Simulation summary

| formula | method | remark | ΔE of reaction with adsorbates at infinite separation [eV] |
|---|---|---|---|
| reaction Zr(MeCp)2(CH3)* → Zr(MeCp)2* + CH3* on Si-terminated ZrSi2(021) (axes c < a < b) | optB88-vdW//rev-vdW-DF2 | this method puts whole depositions too far uphill | -1.15 |